First-principles data

wurtzite GaN (P63mc), K on Ga's site, net spin 1 μB at charge -1 and 0 μB at charge -2 by DD-r2SCAN + one-dimensional multiphonon theory with HSE06 coupling (remark: from an extrapolated curve; other routes probably dominate; such values missed their lab check badly, and real capture can be far faster) → direct multiphonon capture cross-section at 300 K (hole capture at charge -2) 9.8e-20 cm²
monoclinic Ga1 In1 O4 Zn1 (P2/m, monoclinic), mercury at the gallium position, with its cations ordered, net spin 1 μB at charge 0 and 0 μB at charge -1 by HSE06 + one-dimensional multiphonon theory (remark: from an extrapolated curve; other routes probably dominate; such values missed their lab check badly, and real capture can be far faster) → direct multiphonon capture cross-section at 300 K (hole capture at charge -1) 2.1e-17 cm², direct multiphonon capture cross-section at 150 K (hole capture at charge -1) 2.6e-17 cm², direct multiphonon capture cross-section at 450 K (hole capture at charge -1) 1.9e-17 cm², direct multiphonon capture coefficient at 300 K (hole capture at charge -1) 1.7e-10 cm³/s, activation energy of the capture cross-section near 300 K (hole capture at charge -1) 0.00 eV
4H-SiC (P63mc), Pd on Si's site, on the hexagonal site of Si, net spin 0 μB at charge +2 and 1 μB at charge +1 by HISS + one-dimensional multiphonon theory with HSE06 coupling (remark: other routes probably dominate; such values missed their lab check badly, and real capture can be far faster) → direct multiphonon capture cross-section at 300 K (hole capture at charge +1) 1.5e-20 cm²
Si, zirconium interstitial, net spin 3 μB at charge +1 and 2 μB at charge 0 by r2SCAN + one-dimensional multiphonon theory with HSE06 coupling (remark: the spin is unsure; other routes probably dominate; such values missed their lab check badly, and real capture can be far faster) → direct multiphonon capture cross-section at 300 K (hole capture at charge 0) 1e-24 cm²